Simulation summary

| Formula | Space group | Theory | Computed band gap [eV] |
|---|---|---|---|
| AgAuSn8 | C222, #21 | HSE12s | 0.00 |